| Crystal | Case | Theory | Remark | ⟨d⟩ of the stretching bonds [Å] | Bond-parallel Cartesian force constant k_∥ between the two bonded atoms [eV/Å²] |
|---|---|---|---|---|---|
| SiO2(101) (α-cristobalite, 4.9 single silanols/nm²) | band of the O-H stretch of OH bonded to Hf and Si (one mode per cell) at the reacting site after the step Hf-O-H* + ZnEt2 → Hf-O-ZnEt* + C2H6 (earlier: HfCl4 binds at O-H and loses Cl as HCl, then H2O replaces the grafted group's Cl with OH, releasing HCl (three times)), simulation cell of 1.6 nm² | r2SCAN+rVV10 | the product may have lower forms | 0.971 | 45.5 |